Li2TaOsSe6 in R3, no. 146 by DFT (PBEsol) → heat of formation -0.5 eV per atom
NiCu7In4 in P-3m1, no. 164 by DFT (PBEsol) → heat of formation 0.0 eV per atom
MoReS2Te2 in P-6m2 by PBE+D3(BJ) → heat of formation -0.3 eV per atom
Nb2Si6C5Ge3 in P3m1 by PET-OMAD-S (machine-learned potential) (remark: doubtful: it includes the strain energy of another functional's geometry) → heat of formation 0.1 eV per atom
La2ScAlO6 in R-3, no. 148 by DFT (PBE) → heat of formation -3.4 eV per atom
CaTi2SnO6 in Fm-3m, no. 225 by DFT (PBEsol) → heat of formation -2.7 eV per atom
TiSiC2 in P3m1, no. 156 by DFT (LDA) (remark: doubtful: it includes the strain energy of another functional's geometry) → heat of formation -0.1 eV per atom
InGa5As3Bi3 in P3m1, no. 156 by WC → heat of formation 0.0 eV per atom
NbSiC2 in P63mc by DFT (PBE) → heat of formation 0.1 eV per atom
NiAu4 in Im-3m by PET-OMat-S (machine-learned potential) → heat of formation 0.3 eV per atom
Mn2Ni4ZnGe in C2/m, no. 12 by SCAN (remark: doubtful: it includes the strain energy of another functional's geometry) → heat of formation -0.3 eV per atom
beta-SbO2 in C2/c by DFT (r2SCAN) → heat of formation -1.6 eV per atom [experiment: Sb2O4 (phase not stated): formation enthalpy -907.5 kJ/mol (298 K)]
Sn2GeSeTe2 in P-3m1, no. 164 by DFT (PBEsol) → heat of formation -0.3 eV per atom
Cd6SSe5 in Cm, no. 8 by rSCAN (remark: doubtful: it includes the strain energy of another functional's geometry) → heat of formation -0.7 eV per atom
Zr2S2SeTe in P3m1, no. 156 by DFT (LDA) (remark: doubtful: it includes the strain energy of another functional's geometry) → heat of formation -1.4 eV per atom
Y2InPb5 in I4/mmm, no. 139 by DFT (PBEsol) (remark: doubtful: it includes the strain energy of another functional's geometry) → heat of formation -0.3 eV per atom
TiTaNbC3 in P-3m1, no. 164, P-3m1-ordered, unlike-pair fraction 0% by DFT (PBE) → heat of formation -0.8 eV per atom
LaPbAlZrO6 in F-43m, no. 216 by DFT (r2SCAN) → heat of formation -3.1 eV per atom
CoVTe4 in P-6m2 by SevenNet-0 (machine-learned potential) (remark: doubtful: it includes the strain energy of another functional's geometry) → heat of formation -0.2 eV per atom
InGaNAs in R3m, no. 160 by vdW-DF → heat of formation 0.1 eV per atom
CsAgO in I4/mmm, no. 139, relaxed from I4/m by DFT (PBE) → heat of formation -0.8 eV per atom
Ga2B2AsPSb2 in Pm, no. 6 by DFT (LDA) (remark: doubtful: it includes the strain energy of another functional's geometry) → heat of formation 0.2 eV per atom
TmVSi2O7 in Cmme, no. 67 by PBE+U → heat of formation -3.2 eV per atom
CaGa2Al2 in Imm2 by PBEsol+D3(BJ) (remark: doubtful: it includes the strain energy of another functional's geometry) → heat of formation -0.3 eV per atom